DFT results

| crystal | system | method | remark | result |
|---|---|---|---|---|
| gaseous Sb(NH2)3 | name: triamidoantimony | binary-encounter-Bethe (BEB) theory on Hartree-Fock orbitals with an ωB97M-V threshold | not checked against measurements | Maxwellian electron-impact ionization rate coefficient at Te = 2 eV 4.6e-16 m³/s; Maxwellian electron-impact ionization rate coefficient at Te = 3 eV 3.2e-15 m³/s; Maxwellian electron-impact ionization rate coefficient at Te = 5 eV 1.8e-14 m³/s; Maxwellian electron-impact ionization rate coefficient at Te = 10 eV 8.8e-14 m³/s |
| amorphous phase of In-Ga-Zn-O with 3:1:2 cation stoichiometry | H atom (neighbours In at 1.95 Å (which has 5 O), In at 2.14 Å (5 O), In at 2.43 Å (5 O); nearest O at 2.59 and 2.69 Å) at an O vacancy holding one H (charge +1; as H on metal; the missing O was bonded to 4 In; nearest metals In at 2.1 Å, In at 2.3 Å, In at 2.3 Å, In at 2.5 Å and Ga at 3.5 Å) | DFT (r2SCAN) | such values missed their lab check, which had only other elements; a learned potential made the glass | ²H quadrupole coupling constant C_Q 0.034 MHz; EFG asymmetry parameter η 0.32 |
| the reaction SiH2N(C(CH3)(NCH(CH3)2))(CH(CH3)2)* → SiHN(C(CH3)(NCH(CH3)2))(CH(CH3)2)* + H* on Si-terminated NiSi2(111) | - | optB88-vdW//rev-vdW-DF2 | not checked against measurements | energy of reaction with all species adsorbed separately 0.08 eV |
| wurtzite AlN with Zn on 16.7% of the cation sites and Ti on 16.7% of the cation sites | (0001) film at +3% biaxial strain, one quasi-random Al32Zn8Ti8N48 cell, single domain | DFT-PBEsol | not checked against measurements | piezoelectric tensor element e33 2.80 C m⁻²; piezoelectric tensor element e31 -0.38 C m⁻²; piezoelectric tensor element e15 -0.09 C m⁻²; effective piezoelectric stress coefficient e31,f of a clamped film -2.14 C m⁻² |
| Ti_6 on clean GaN(10-10) | lowest form found, unreacted with the surface | HSE06+D3(BJ)//r²SCAN+rVV10 | the same calculation in r2SCAN+rVV10 missed its lab check; a larger cell may hold a lower, longer shape; rests on an intact structure that is metastable against reacting with the surface | −E_form per atom of the adsorbed cluster, relative to isolated adatoms (positive = stable) 0.09 eV; binding energy per atom relative to free atoms (positive = bound) 4.24 eV; E_frag (4 + 2 atoms, fragments adsorbed) -0.25 eV |
| hydrogenated amorphous silicon carbonitride (a-SiCN:H, 39 at.% H, Si36N22C28H54 cell) | one CO molecule, at one cell's bottleneck, centred 2 Å from the nearest atom of the undisturbed glass, closest contact C to H 2.14 Å | PBE0-D3(BJ) on r²SCAN+rVV10 geometries | not checked against measurements; the glass is a bond-switching model; for the intact gas, which may also react with the glass | permeation energy barrier ΔE_perm (top of the easiest pathway through the glass, with the free gas as zero) 0.29 eV; Ea for diffusion (highest transition state on the easiest route through the glass vs. the most stable site) 0.50 eV |
| amorphous phase of In-Ga-Zn-O with 2:2:1 cation stoichiometry | O atom (bonded to 2 In and 1 Ga; 3.97 Å from the defect) at interstitial H (charge +1; as a hydroxyl; nearest metals Ga at 2.4 Å, In at 2.5 Å, Zn at 2.8 Å, Ga at 2.9 Å and In at 3.4 Å) | LAK on r²SCAN geometries | such values missed their lab check; a learned potential made the glass | ¹⁷O quadrupole coupling constant (C_Q) 5.51 MHz |
| w-AlN:Sb with Sb at 16.7% of cation sites | stress-free, one quasi-random Al40Sb8N48 cell | hybrid DFT (HSE06) | the same calculation in r2SCAN+rVV10 missed its lab check | optical dielectric constant normal to the c-axis 5.76; out-of-plane optical dielectric constant (parallel to c) 6.43 |
| 4H-SiC (P63mc) with Bi on 2.08% of the C sites (1.0×10²¹ cm⁻³) | periodic array of neutral dopants, site beside 4 Si (hexagonal), at the undoped r2SCAN lattice, site symmetry 3m, no spin-orbit coupling | TASK on r²SCAN geometries | not checked against measurements; another form is close in energy, and other methods may prefer it; its carriers are neither clearly free nor bound; the valence band edge is ill-defined | calculated average energy of the dopant-induced band in the gap above Ev 0.24 eV; calculated lowest energy of the dopant-induced band in the gap, referenced to the top of the valence band -0.01 eV; calculated energy above the VBM of the top of the impurity band in the bandgap 0.46 eV; fractional occupancy f of the in-gap impurity band 100 %; Bi site-projected character of the impurity band (IB) within the bandgap 28 %; projection of the in-gap impurity band onto the atoms adjacent to Bi 13 % |
| gas-phase dissociative electron attachment e⁻ + Ir(C5Me5)(cod) → Ir(C5Me5)⁻ + cod | cod: 1,5-cyclooctadiene | PBE0-D3(BJ)//ωB97X-D3(BJ) | not checked against measurements | 0 K thermochemical threshold energy 4.43 eV |
| gaseous SbH(NHMe)2 | name: hydridobis(methylamido)antimony | binary-encounter-Bethe (BEB) theory on Hartree-Fock orbitals with an ωB97M-V threshold | not checked against measurements | Maxwellian electron-impact ionization rate coefficient at Te = 2 eV 9.3e-16 m³/s; Maxwellian electron-impact ionization rate coefficient at Te = 3 eV 5.5e-15 m³/s; Maxwellian electron-impact ionization rate coefficient at Te = 5 eV 2.8e-14 m³/s; Maxwellian electron-impact ionization rate coefficient at Te = 10 eV 1.2e-13 m³/s |
| interstitial carbon just below the Al/Co-terminated (110) surface of CoAl | 1.5 C atoms/nm², most stable site 2.15 to 4.3 Å deep | r²SCAN+rVV10 on rescaled rev-vdW-DF2 geometries | the same calculation in rev-vdW-DF2 missed its lab check on pure metals; the slab may have a lower magnetic state; a whole plane shifted sideways, so it may depend on the slab's size | reaction energy for CH4(g) → C(absorbed) + 2 H2(g) (negative if exothermic) 4.53 eV; energy relative to the C adatom 2.77 eV |